First-principles data

When Cu impurity in TaN in #189 (chemical-potential range limited by precipitation of the pure elements or by vacancies forming spontaneously, without other compounds as competing phases) is calculated with r²SCAN (remark: this method missed its lab check; may not be converged with the cell's size; this route is in doubt), the equilibrium activation energy for diffusion by the Ta vacancy mechanism, relative to its most stable site (Ta-rich limit) is 6.62 eV and the equilibrium Ea for Ta-vacancy-assisted diffusion from the ground-state site, N-rich is 3.92 eV.
We ran r²SCAN on Rh impurity in TaC in #225 (chemical-potential range limited by precipitation of the pure elements or by vacancies forming spontaneously, without other compounds as competing phases) (remark: this method missed its lab check) and found that its equilibrium activation energy for diffusion by the Ta vacancy mechanism, relative to its most stable site (Ta-rich limit) is 6.92 eV, its equilibrium Ea for C-vacancy-assisted diffusion from the ground-state site, Ta-rich is 3.58 eV, its equilibrium Ea for Ta-vacancy-assisted diffusion from the ground-state site, C-rich is 6.29 eV and its equilibrium activation energy for diffusion by the C vacancy mechanism, relative to its most stable site (C-rich limit) is 5.47 eV.